| formula | symmetry | case | method | volume [Å³/atom] |
|---|---|---|---|---|
| Sn4PbBa3O12 | Pmm2, No. 25 | - | PBEsol | 14.0 |
| MoAg | Pmma | - | PBE | 16.5 |
| stannite SnMnCu2Se4 | I-42m, No. 121 | - | RPBE | 26.1 |
| SiGe3O8 | Immm, No. 71 | -1% biaxial strain in the (001) plane | PET-OMat-S (machine-learned potential) | 9.2 |
| ZrHf | P-6m2, No. 187 | - | rSCAN | 22.9 |
| Al4Cu | Ccce, No. 68 | - | LDA | 16.1 |
| W2TiB6 | R-3m, No. 166 | - | PBEsol | 8.6 |
| TaPO | P21/c, No. 14 | - | r2SCAN | 14.4 |
| PbCsBr2I | P4/mmm, No. 123 | -0.8% biaxial strain in the (100) plane | PET-OMat-S (machine-learned potential) | 45.7 |
| SiSn | Pmma | -1.6% biaxial strain in the (001) plane | LDA | 25.2 |
| Sc3SbSeTe5 | Cm, No. 8 | - | PBEsol | 28.7 |
| NiCo4Si10 | Immm, No. 71 | - | GFN1-xTB (tight binding) | 13.8 |